Simulation summary

Q: What does HSE06 give for NiAgPb4 (P4/mmm)?
A: The calculated band gap Eg is 0.00 eV.